Computed values

C1 Fe2 Ni1 (No. 9) / PET-OMat-S (machine-learned potential) / K$_0$ 200 GPa